Mg3O8Zn5 in Pm, monoclinic (-1% [001] uniaxial strain) was studied in PW91, where its average electron effective mass equals 0.24 m0.
GeO4Si in C2, monoclinic (+1.6% biaxial (001) strain at constant perpendicular cell length) was studied in LDA, where its average electron effective mass equals 0.55 m0.
Within r²SCAN, AlGaO3 in R-3c, rhombohedral is found to have an average electron effective mass of 0.34 m0.
Within LDA, MoSeTe in P-6m2 (+2.25% biaxial strain in the (0001) plane) (remark: doubtful: the gap is so narrow that the bands may be inverted) is found to have an average electron effective mass of 0.64 m0.
AlMgNaSe3 in C2/c, monoclinic was studied in PBEsol, where its average electron effective mass equals 0.17 m0.
Within PBEsol, CaPbS2 in R-3m, rhombohedral is found to have an average electron effective mass of 0.26 m0.
Within LDA, CdBe5Se6 in P3m1 is found to have an average electron effective mass of 0.32 m0.
Within PBEsol, Al4GaInN6 in P3m1, trigonal (ε_biax = +0.8% in the (11-20) plane) is found to have an average electron effective mass of 0.29 m0.
PbFBr in P4/nmm (on the lattice of PbFCl) was studied in WC, where its average electron effective mass equals 0.37 m0.
Ge2CO6 in C222 was studied in LDA, where its average electron effective mass equals 0.50 m0.
Within r²SCAN, BaO6PbSrTi in Pmm2, orthorhombic (ε_biax = +0.8% in the (001) plane) is found to have an average electron effective mass of 0.48 m0.
Within r²SCAN, Ba3O9Sn2Ti in P4/mmm, tetragonal (ε_biax = +1.6% in the (100) plane) is found to have an average electron effective mass of 0.26 m0.